When the reaction cyclo[CH(O)CHCHCHCHCH]* + O* → cyclo[CCHCHCH(O)CHCH]* + OH* on Mo(110) is calculated with r2SCAN+rVV10//rev-vdW-DF2 (remark: the same calculation in rev-vdW-DF2 missed its lab check), the reaction barrier referenced to the separately adsorbed reactants is 1.80 eV.